| crystal | space group | functional | splitting of the top two valence bands [eV] |
|---|---|---|---|
| tetrapotassium cadmium hexachloride | R$\bar{3}$c, No. 167 | r2SCAN+rVV10 | 0.00 |
| BaLaReN$_{4}$ | P2$_{1}$/m, No. 11 | DFT (r2SCAN) | 0.00 |
| Ca2LaPaN4 | P2/m | DFT (r2SCAN) | 0.05 |
| NaLi$_{4}$AuO$_{4}$ | C2/m, No. 12 | DFT (r2SCAN) | 0.32 |
| Ba$_{3}$Sn$_{2}$As$_{4}$ | P2$_{1}$/c, No. 14 | r2SCAN+rVV10 | 0.00 |
| P2NHF4 | P21/c | r2SCAN+rVV10 | 0.00 |
| BaCd(SeO$_{4}$)$_{2}$ | R$\bar{3}$, No. 148 | DFT (r2SCAN) | 0.00 |
| perovskite LTON | Imma, No. 74 | DFT (r2SCAN) | 0.06 |
| SrAu$_{2}$Te$_{2}$ | I4$_{1}$/amd, No. 141 | r2SCAN+rVV10 | 0.00 |
| Rb3HSe2O8 | C2/m | DFT (r2SCAN) | 0.01 |
| K$_{2}$Ge$_{3}$Te$_{5}$ | C2/m, No. 12 | r2SCAN+rVV10 | 0.24 |
| CsRbSeO$_{3}$ | P$\bar{3}$m1, No. 164 | DFT (r2SCAN) | 0.00 |
| Tl$_{3}$YSb$_{2}$S$_{6}$ | C2/m, No. 12 | r2SCAN+rVV10 | 0.05 |
| Na2LiCuTe2 | Ibam | DFT (r2SCAN) | 0.06 |
| Li$_{3}$Sr$_{2}$NbN$_{4}$ | Pnnm, No. 58 | DFT (r2SCAN) | 0.00 |
| SrCaS$_{2}$ | P6$_{3}$/mmc, No. 194 | r2SCAN+rVV10 | 0.25 |
| BaAgSbSe$_{3}$ | C2/c, No. 15 | r2SCAN+rVV10 | 0.00 |
| Ge$_{2}$ON$_{2}$ | Cmc2$_{1}$, No. 36 | DFT (r2SCAN) | 0.00 |
| Rb$_{2}$OsO$_{2}$F$_{4}$ | C2/m, No. 12 | DFT (r2SCAN) | 2.13 |
| SrMgAsI | R$\bar{3}$m, No. 166 | r2SCAN+rVV10 | 0.00 |
| Sr$_{2}$HgO$_{2}$At$_{2}$ | C2/m, No. 12 | r2SCAN+rVV10 | 0.13 |
| hydrazinium cadmium sulfate | P$\bar{1}$, No. 2 | r2SCAN+rVV10 | 0.16 |
| BeGa$_{2}$I$_{4}$ | Cm, No. 8 | r2SCAN+rVV10 | 0.37 |
| CaCdSnO$_{4}$ | Imma, No. 74 | DFT (r2SCAN) | 0.07 |